Simulation summary

gaseous SeMeEt; PBE0-D3(BJ); shortest Se-C distance (centre to ligand): 1.941 Å; longest Se-C distance (centre to ligand): 1.951 Å; intrinsic atomic orbital charge on the central Se: 0.13 e; Bader charge on the central Se: 0.16 e
gaseous SeEt2⁻, doublet, in loosely held pieces, anion of: diethylselenium; ωB97X-D3(BJ) (remark: the ion is at best metastable); shortest Se-C distance: 1.965 Å